{"formula": "cesium rubidium lanthanum iodide CsRb2LaI6", "sg": "#146", "xc": "HSE06", "lattice constant a [angstrom]": 9.144, "c [angstrom]": 23.86, "calculated density [g/cm³]": 3.472, "average distance from each atom to its closest neighbor [angstrom]": 3.348, "mean Rb–neighbor distance (6 nearest neighbors) [angstrom]": 3.743}
{"formula": "strontium peroxide", "sg": "#15", "case": "at a pressure of 2.5 GPa", "xc": "PBEsol", "lattice constant a [angstrom]": 7.164, "cell parameter along the b axis [angstrom]": 3.753, "c [angstrom]": 7.307, "calculated density [g/cm³]": 4.619, "average distance from each atom to its closest neighbor [angstrom]": 1.826, "minimum first-shell coordination distance d_min of O [angstrom]": 1.487, "expt.": "SrO2 (I4/mmm) at ambient pressure: density 4.78 g/cm³"}